Simulation summary

DFT-r2SCAN gives Y2IrSe (R-3m) an EFG tensor eigenvalue V$_{zz}$ for Y of -2.78 ×10²¹ V/m², an electric field gradient asymmetry η at the yttrium nucleus of 0.00, an EFG tensor eigenvalue V$_{zz}$ for Se of 3.79 ×10²¹ V/m² and an electric field gradient asymmetry η at the selenium nucleus of 0.00. DFT-r2SCAN gives MoSi2-type Zr2Pd (I4/mmm) an elastic constant C$_{11}$ of 210 GPa, an elastic constant C$_{12}$ of 86.0 GPa, an elastic constant C$_{13}$ of 107 GPa, an elastic constant C$_{33}$ of 155 GPa, an elastic constant C$_{44}$ of 62.8 GPa and an elastic constant C$_{66}$ of 44.8 GPa.